Computed values

Sr$_4$PBiSe (I4mm)
functional: PBE0
calculated bandgap energy: 1.3 eV

GaLuH$_4$F$_2$ (I4/mmm)
functional: SevenNet-0 (machine-learned potential)
E$_f$: -1.1 eV atom⁻¹

SnSc$_2$MgN$_4$ (Pmm2)
functional: HSE
E$_f$: -1.1 eV atom⁻¹

FeGe2 (I4/mcm), +0.75% uniaxial strain along [001]
functional: r²SCAN
optical reflectance for 589 nm light: 54.55 %
index of refraction n for 589 nm light: 3.911
k (589 nm): 3.209
index of refraction n for 193 nm light: 1.250
k (193 nm): 3.010

weberite-type NbLa$_3$O$_7$ (Pnma), (100) in-plane biaxial strain of -2.4%
functional: r²SCAN
remark: doubtful
electron effective mass: 1.69 m₀

TiNb2TaC4 (P2/m), on the lattice of TiW2TaC4
functional: r²SCAN
⟨d$_{NN}$⟩: 2.178 angstrom
⟨d$_{NN}$⟩ (Nb site, 6-fold coordination): 2.206 angstrom

AlInB$_2$N$_4$ (I$\bar{4}$2m)
functional: LAK
electron effective mass: 0.33 m₀

Cu$_5$Ta (P$\bar{6}$2m), under uniaxial strain of +2% in the [0001] direction
functional: r²SCAN
mean transverse strain ε$_{trans}$: -0.402 %

Pd$_3$CaB (Pm$\bar{3}$m)
functional: r²SCAN
E$_f$: -0.6 eV atom⁻¹

Al$_2$SnGeP$_4$ (Fmm2)
functional: GGA-PBEsol
average volume per atom: 21 Å³ per atom

NbMo2SiC4 (P3m1), P3m1 order with 10% unlike pairs
functional: r²SCAN
ρ$_{calc}$: 5.977 g/cm3
⟨d$_{NN}$⟩: 1.976 angstrom
cell length a: 3.215 angstrom

Fe$_2$CaB$_2$ (I4/mmm)
functional: PBEsol+SOC
D(E) averaged from about 0.4 eV below to about 0.4 eV above E$_F$: 0.717 states/eV per atom
highest spin moment of any atom: 0.792 μ_B
magnitude of the largest atomic orbital magnetic moment: 0.019 μ_B

GaCdPSe (R3m)
functional: rSCAN
calculated bandgap energy: 1.0 eV

ZnFe$_3$ (Fm$\bar{3}$m)
functional: PBEsol+SOC
magnetic moment per atom: 1.7 μ_B/atom

K3AsP2 (C2/c)
functional: r²SCAN
average volume per atom: 33 Å³ per atom

GaInCu$_2$O$_4$ (P$\bar{6}$m2)
functional: BEEF-vdW
electron effective mass: 0.43 m₀